Cu2CrTe4 (P-42m) by r²SCAN+rVV10 => net magnetic moment μ 0.0 μ_B/atom
NiSe (nickel selenide) (R-3m, rhombohedral) by r²SCAN+rVV10 => net magnetic moment μ 0.0 μ_B/atom